Simulation summary

[PBEsol] Cd9YCe2 [Immm, No. 71]: mean distance from Y to its 8 nearest neighbours = 3.046 Å
[r²SCAN] La5YNi4Au4 [P-1]: mean distance from Y to its 8 nearest neighbours = 3.114 Å
[r²SCAN] Nb2AlYO8 [C2, No. 5]: mean distance from Y to its 8 nearest neighbours = 2.324 Å, mean distance from Al to its 8 nearest neighbours = 2.273 Å